Al1 Ga2 N4 Sc1 in P-42m, #111, (100)-plane biaxial strain: -2.4%
functional: GGA-PBEsol
strain energy per atom: 9.435 meV atom⁻¹
mean in-plane stress σ_∥ (positive = tensile): -5.271 GPa

Cs2 Pb2 Se4 Sr1 in C2/m, #12, (001)-plane biaxial strain: -1.5%
functional: r²SCAN
frequency of the lowest Γ-point optical mode (negative values denote imaginary frequencies): 27.74 cm-1
orientationally averaged electronic relative permittivity ε_r,∞: 5.487
n_avg (long-wavelength limit, mean over directions): 2.342

InZrCu4 in F-43m
functional: MACE-MPA-0 (machine-learned potential)
bulk modulus K: 118 GPa

Ag1 Hg1 In1 S3 in Cm, #8
functional: r²SCAN
density: 5.722 g/cm3
mean distance to the closest neighbouring atom: 2.487 Å
a: 13.72 Å
b-axis length: 4.099 Å
lattice parameter c: 5.929 Å
conventional-cell β: 115.3 °

Ca1 F6 Pd1 in Fm-3m, #225
functional: GGA-PBEsol
frequency of the lowest Γ-point optical mode (negative values denote imaginary frequencies): -49.84 cm-1
orientationally averaged electronic relative permittivity ε_r,∞: 2.357
n_avg (long-wavelength limit, mean over directions): 1.535
signed birefringence (n_ε − n_ω): 0.000

C1 O1 Zr2 in R-3m, #166
functional: GGA-PBEsol
stiffness matrix element C13: 144.0 GPa
stiffness matrix element C33: 328.5 GPa
stiffness matrix element C44: 137.4 GPa
ν_H: 0.262
longitudinal wave speed c_L in a polycrystal: 7.329 km/s
transverse elastic wave velocity in the polycrystal: 4.163 km/s

ordered Mg0.8Zn0.2S in R-3m, #166
functional: AM05
cell volume per atom: 17.1 Å³/atom

F6 Fe1 Mg1 in R-3, #148, (0001)-plane biaxial strain: +0.8%
functional: HSE
net magnetic moment μ: 0.50 μB/atom

Co3 Mn2 Ru1 Sn2 in Fmmm, #69
functional: r²SCAN
average nearest-neighbor distance around Ru (CN = 14): 2.800 Å

Mo1 Ta2 W4 in R-3m, #166, uniaxial strain ∥ [0001]: +1.6%
functional: r²SCAN
remark: without LO-TO splitting
highest-frequency Γ mode without LO–TO splitting: 240 cm-1

H4 Se3 Te1 Tl4 in P1, #1
functional: N12
remark: doubtful: it includes the strain energy of another functional's geometry
formation energy per atom: -0.03 eV per atom

F6 Ni1 Pd1 in R-3, #148, +2.25% [0001]/[11-20] shear strain
functional: r²SCAN
largest atomic spin magnetic moment: 1.701 μB
strain energy per atom: 1.097 meV atom⁻¹
shear stress τ: 1.345 GPa

As3 Ga2 In4 Sb3 in P3m1, #156, uniaxial strain ∥ [1-100]: +1%
functional: DFT-LDA
strain energy per atom: 0.615 meV atom⁻¹
uniaxial normal stress (compression negative): 0.669 GPa

ZrCuSiAs-type LaZnAsO
functional: SevenNet-0 (machine-learned potential)
remark: without LO-TO splitting
highest-frequency Γ mode without LO–TO splitting: 462 cm-1

Ru1 Ta5 in Cmmm, #65
functional: r2SCAN+SOC
theoretical energy band gap: 0.00 eV

Zn2CoNi in C2/m
functional: PBEsol+DMFT
largest persistent d-electron local moment in the paramagnet: 0.682 μB
maximum short-time (τ = 0) d-shell moment: 1.495 μB
quasi-particle mass in units of the bare band mass: 2.076